* triclinic Ga3 I4 In1 Se4 (space group P1): r²SCAN+D3(BJ)-ATM+SOC (remark: doubtful: it includes the strain energy of another functional's geometry) ΔH_mix relative to GaSeI (C2/m) and InSeI (C2/m) 3.365 meV/atom